| Crystal | System | Theory | Remark | Energy relative to the polar Pca21 phase [meV per formula unit] |
|---|---|---|---|---|
| Be-doped monoclinic HfO2 (P21/c) with Be on 9.38% of cation sites and charge-compensating vacancies on 4.69% of O sites | zero stress, one Hf29Be3O61 special quasirandom structure (SQS) | DFT-LDA | not checked against measurements; the polar phase is strongly distorted; a more distorted form of the stress-free polar phase is lower | -54.9 |
| antipolar orthorhombic (Pbca) Hf0.5Zr0.5O2 with Al on 6.25% of the cation sites, Sc on 6.25% of the cation sites and compensating vacancies on 3.12% of the O sites | stress-free, one quasi-random Hf14Zr14Al2Sc2O62 cell | DFT-LDA | not checked against measurements; a more distorted form of the stress-free polar phase is lower | -13.8 |
| non-polar orthorhombic (Pbcn) HfO2 with Zr on 75% of the cation sites, with the dopants filling adjacent cation planes in turn, normal to the polar phase's b axis | stress-free, Zr24Hf8O64 cell | r2SCAN meta-GGA | not checked against measurements | 59.1 |
| antipolar orthorhombic (Pbca) HfO2 with Al on 12.5% of the cation sites and compensating vacancies on 3.12% of the O sites, with the dopants filling adjacent cation planes in turn, normal to the polar phase's a axis | relaxed lattice, Hf28Al4O62 simulation cell | r2SCAN+rVV10 | not checked against measurements | -0.1 |
| tellurium-doped ZrO2, monoclinic P21/c polymorph, 3.12% cation-site doping | zero stress, one Zr31TeO64 special quasirandom structure (SQS) | DFT-LDA | not checked against measurements | -40.4 |
| Sm-doped monoclinic Hf0.5Zr0.5O2 (P21/c) with Sm on 18.8% of cation sites and charge-compensating vacancies on 4.69% of O sites | zero stress, one Hf13Zr13Sm6O61 special quasirandom structure (SQS) | HSE06 on r2SCAN+rVV10 geometries | not checked against measurements; the polar phase is strongly distorted; a more distorted form of the stress-free polar phase is lower | -31.4 |
| tetragonal (P42/nmc) HfO2 with Al on 6.25% of the cation sites, Ti on 3.12% of the cation sites and compensating vacancies on 1.56% of the O sites | stress-free, one quasi-random Hf29Al2TiO63 cell | GGA-PBEsol | the same calculation in r2SCAN+rVV10 missed its lab check; the tetragonal cell is distorted, and is tetragonal only on average | -0.2 |
| molybdenum-doped monoclinic ZrO2, S.G. P21/c, cation-site fractions 6.25% Mo and 3.12% compensating vacancies | zero stress, one Zr29Mo2O64 special quasirandom structure (SQS) | HSE06 on r2SCAN+rVV10 geometries | not checked against measurements | -58.6 |
| t-Hf0.5Zr0.5O2:Er (P42/nmc) with 12.5% Er on the cation sublattice and 3.12% charge-compensating V_O on the O sublattice | zero stress, one Hf14Zr14Er4O62 special quasirandom structure (SQS) | r2SCAN+rVV10 | this method missed its lab check | -13.3 |
| monoclinic P21/c Hf0.5Zr0.5O2 co-doped with La (12.5%) and Ta (12.5%) on the cation sublattice | zero stress, one Hf12Zr12La4Ta4O64 special quasirandom structure (SQS) | HSE06 on r2SCAN+rVV10 geometries | not checked against measurements; the polar phase is strongly distorted | -2.6 |
| carbon-doped HfO2, monoclinic P21/c polymorph, 6.25% cation-site doping | zero stress, one Hf30C2O64 special quasirandom structure (SQS) | DFT-LDA | not checked against measurements | -50.9 |
| antipolar orthorhombic Pbca HfO2 with a lead cation fraction of 6.25% and a compensating oxygen-vacancy concentration of 3.12% of O sites | zero stress, one Hf30Pb2O62 special quasirandom structure (SQS) | DFT-LDA | not checked against measurements | -19.2 |
| antipolar orthorhombic (Pbca) HfO2 with Y on 6.25% of the cation sites and compensating vacancies on 1.56% of the O sites, with the dopants filling adjacent cation planes in turn, normal to the polar phase's b axis | relaxed lattice, Hf30Y2O63 simulation cell | r2SCAN+rVV10 | not checked against measurements | -16.7 |
| antipolar orthorhombic (Pbca) Hf0.5Zr0.5O2 co-doped with 6.25 cat.% Ca and 12.5 cat.% Nb | zero stress, one Hf13Zr13Nb4Ca2O64 special quasirandom structure (SQS) | DFT-LDA | not checked against measurements | -14.9 |
| tin-doped HfO2, monoclinic P21/c polymorph, 6.25% cation-site doping | zero stress, one Hf30Sn2O64 special quasirandom structure (SQS) | r2SCAN+rVV10 | not checked against measurements | -39.7 |
| yttrium and titanium co-doped monoclinic ZrO2 (P21/c) on 6.25% and 3.12% of cation sites respectively, with 1.56% of O sites vacant for charge compensation | zero stress, one Zr29Y2TiO63 special quasirandom structure (SQS) | DFT-LDA | not checked against measurements | -35.5 |
| lanthanum and gadolinium co-doped monoclinic ZrO2 (P21/c) on 3.12% and 3.12% of cation sites respectively, with 1.56% of O sites vacant for charge compensation | zero stress, one Zr30LaGdO63 special quasirandom structure (SQS) | r2SCAN meta-GGA | not checked against measurements | -31.2 |
| germanium-doped Hf0.5Zr0.5O2, orthorhombic, space group Pbcn (No. 60), 18.8% cation-site doping | zero stress, one Hf13Zr13Ge6O64 special quasirandom structure (SQS) | r2SCAN+rVV10 | not checked against measurements; the polar phase is strongly distorted | -1.4 |
| cation-anion co-doped Hf0.5Zr0.5O2 (La on 6.25% of metal sites, F on 3.12% of anion sites) in the antipolar orthorhombic Pbca phase | zero stress, one Hf15Zr15La2O62F2 special quasirandom structure (SQS) | GGA-PBEsol | not checked against measurements | -8.0 |
| antipolar orthorhombic Pbca ZrO2 with a gadolinium cation fraction of 6.25% and a compensating oxygen-vacancy concentration of 1.56% of O sites | zero stress, one Zr30Gd2O63 special quasirandom structure (SQS) | HSE06 on r2SCAN+rVV10 geometries | not checked against measurements | -0.6 |
| P21/c-phase Hf0.5Zr0.5O2 doped with germanium (3.12% of cations) and containing uncompensated oxygen vacancies (1.56% of oxygen sites) | zero stress, one Zr16Hf15GeO63 special quasirandom structure (SQS) | HSE06 on r2SCAN+rVV10 geometries | not checked against measurements | -53.0 |
| antipolar orthorhombic Pbca ZrO2 with a barium cation fraction of 6.25% and a compensating oxygen-vacancy concentration of 3.12% of O sites | zero stress, one Zr30Ba2O62 special quasirandom structure (SQS) | DFT-LDA | not checked against measurements | -20.2 |
| antipolar orthorhombic Pbca HfO2 with an yttrium cation fraction of 12.5% and a compensating oxygen-vacancy concentration of 3.12% of O sites | zero stress, one Hf28Y4O62 special quasirandom structure (SQS) | r2SCAN meta-GGA | not checked against measurements | -3.1 |
| antipolar orthorhombic (Pbca) ZrO2 with Pb on 6.25% of the cation sites and compensating vacancies on 3.12% of the O sites | stress-free, one quasi-random Zr30Pb2O62 cell | DFT-LDA | not checked against measurements | -14.0 |